DFT results

Task: estimate the rev-vdW-DF2 result for the reaction Rh(acac)(cod)* → Rh(CH3C(O)CHC(CH2)O)(cod)* + H* on Rh(111) precovered with 2.5 CH3 per nm² (1.57 nm² cell, acac: acetylacetonate, cod: 1,5-cyclooctadiene) (remark: this method missed its lab check on clean surfaces' barriers; the layer rearranges into a higher form than its reference, and a lower one may exist; the search may have missed a lower arrangement of the layer).
Answer: activation barrier from the adsorbed reactant 0.49 eV

Q: What does DFT (r2SCAN) give for N at the coincidence interface of Rh(111) with β-Si3N4(0001) (substituting for Rh 0.4 Å from the interface plane, one solute atom per 1.56 nm², matched at 25:3 surface cells, rotated by 30°, Si3N4 strained by 2% and 2%) (remark: not checked against measurements; an idealized interface, with no sites tried inside the Si3N4; the solute relaxes over 1 Å off that site)?
A: The segregation energy from an interstitial site in bulk Rh (negative if bound) is -0.87 eV.